Computed values

| formula | system | theory | remark | E_seg,min (from a substitutional site in bulk CoSi2, negative if bound) [eV] |
|---|---|---|---|---|
| S-for-Co substitution at the Σ5 (310)[001] STGB of fluorite CoSi2 | area per solute atom of 0.89 nm² | PBEsol | not checked against measurements; a lower, rearranged form isn't counted | -0.41 |